Simulation summary

| formula | space group | method | bulk modulus B [GPa] |
|---|---|---|---|
| Al₂AsSb | #160 | optB88-vdW | 56 |